DFT results

## Sc3IrO(010) surface [Cmcm, orthorhombic]
r2SCAN meta-GGA results
E_vac − EF: 3.42 eV

## Sc2SbTe(10-14) surface [R-3m, rhombohedral]
r2SCAN meta-GGA results
E_vac − EF: 3.51 eV